First-principles data

Compound, Space group, Functional, Result
monoclinic AuBr4Cs, "P2_1/c, No. 14", r2SCAN+rVV10, main component Vzz of the EFG tensor at Cs -3.67 ×10²¹ V/m²; asymmetry parameter η of the Cs EFG tensor 0.58; magnitude of CQ(Cs) 0.305 MHz; frequency of the uppermost Cs NQR line 0.063 MHz
tetragonal Ga2InSc5, "I4/mcm, No. 140", DFT-r2SCAN, main component Vzz of the EFG tensor at In 2.06 ×10²¹ V/m²; asymmetry parameter η of the In EFG tensor 0.00; magnitude of CQ(In) 38.5 MHz; frequency of the uppermost In NQR line 6.42 MHz; main component Vzz of the EFG tensor at Ga 4.51 ×10²¹ V/m²; asymmetry parameter η of the Ga EFG tensor 0.47
orthorhombic As5Ba2Pd3, "Ibam, No. 72", DFT-r2SCAN, main component Vzz of the EFG tensor at Ba 4.75 ×10²¹ V/m²; asymmetry parameter η of the Ba EFG tensor 0.35; magnitude of CQ(Ba) 27.1 MHz; frequency of the uppermost Ba NQR line 13.8 MHz
monoclinic CFrLiO3, "P2_1/c, No. 14", DFT-r2SCAN, main component Vzz of the EFG tensor at Fr 13.7 ×10²¹ V/m²; asymmetry parameter η of the Fr EFG tensor 0.78; main component Vzz of the EFG tensor at Li -0.061 ×10²¹ V/m²; asymmetry parameter η of the Li EFG tensor 0.81; magnitude of CQ(Li) 0.059 MHz; frequency of the uppermost Li NQR line 0.032 MHz